DFT results

LiLuNiGe in No. 216 by HISS -> electron band mass 0.39 m₀
Si<sub>3</sub>GeC<sub>2</sub> in No. 36, -0.5% uniaxial strain along [100] by DFT-HSE06 -> electron band mass 0.29 m₀
Li<sub>3</sub>YAs<sub>2</sub> in No. 164, on the lattice of Li3AcAs2 by r²SCAN+SOC -> electron band mass 0.42 m₀
TlAgCdS<sub>2</sub> in No. 13, on the lattice of KAgCdS2 by DFT (LDA) -> electron band mass 0.36 m₀
YSeCl in No. 59 by DFT (LDA) (remark: doubtful) -> electron band mass 0.58 m₀
ScGe<sub>3</sub>S<sub>6</sub>H<sub>3</sub> in No. 160 by DFT (LDA) -> electron band mass 0.65 m₀
CsCdInCl6 in P312 by DFT-r2SCAN -> electron band mass 0.71 m₀
Sr<sub>4</sub>Sb<sub>2</sub>O in No. 107 by DFT-PBEsol -> electron band mass 0.20 m₀
beta-oxygen, +1% biaxial strain in the (0001) plane by TM -> electron band mass 3.04 m₀
Cu<sub>4</sub>Hf<sub>2</sub>Se<sub>5</sub>S in No. 6 by DFT-PBEsol (remark: doubtful: the gap is so narrow that the bands may be inverted) -> electron band mass 0.72 m₀
SnGe<sub>2</sub>SiO<sub>8</sub> in No. 65, -0.8% uniaxial strain along [010] by DFT (LDA) -> electron band mass 0.26 m₀
BSiPN4 in R3 by DFT-PBEsol -> electron band mass 1.55 m₀